## CaFe2O4-type SrY$_{2}$O$_{4}$, vacancy on the oxygen sublattice (V$_{\mathrm{O}}$), 4c position, (x, y, z) = (0.49, 0.25, 0.28)
r2SCAN with HSE06 band edges results
remark: further charges may be stable
FWHM at room temperature of the luminescence from hole capture by a centre of charge +1: 0.62 eV